Simulation summary

compound & functional & remark & result \\
\hline
TaC(110) covered by Mo(110) & r2SCAN+rVV10 & - & reversible work per unit area to separate the interface into two free surfaces 5.20 J m-2; W_adh (upper limit 2 × metal surface energy) 5.20 J m-2; Young–Dupré contact angle 57 °; film–substrate separation 1.97 Å \\
Pa-3 PtAs2(100) grown on F-43m GaSb(100) & r2SCAN+rVV10 & - & work per unit area to separate the interface into two free surfaces 1.32 J m-2; minimum distance across the interface d_min 2.51 Å; interfacial dipole 1.02 eV \\
P4/nmm SrTiN2(001) grown on P-4m2 InGaP2(100) [zincblende (110)] & r2SCAN+rVV10 & - & work per unit area to separate the interface into two free surfaces 0.89 J m-2; minimum distance across the interface d_min 2.24 Å; interfacial dipole -2.25 eV \\
Pm-3m PrMg(100) grown on Fm-3m Cu(100) & r2SCAN+rVV10 & - & work per unit area to separate the interface into two free surfaces 2.33 J m-2; minimum distance across the interface d_min 2.78 Å; contact potential difference Φ(film) − Φ(substrate) -1.99 eV \\
Pm-3m TbHg(110) grown on F-43m DyNiSb(110) & r2SCAN+rVV10 & this method failed a lab check: work of separation & work per unit area to separate the interface into two free surfaces 2.09 J m-2 \\
Pnnm NiSb2(010) grown on Fddd TiGe2(111) & r2SCAN+rVV10 & - & work per unit area to separate the interface into two free surfaces 1.48 J m-2; minimum distance across the interface d_min 2.31 Å; contact potential difference Φ(film) − Φ(substrate) 0.31 eV \\
F-43m SiC(110) on C2/c Ta2O5(100) & r2SCAN+rVV10 & - & work per unit area to separate the interface into two free surfaces 1.94 J m-2; minimum distance across the interface d_min 1.43 Å; interfacial dipole -0.13 eV \\
C2/c V2Se9(110) grown on F-43m VFeSb(100) & r2SCAN+rVV10 & - & work per unit area to separate the interface into two free surfaces 2.26 J m-2; minimum distance across the interface d_min 2.28 Å; interfacial dipole 1.34 eV \\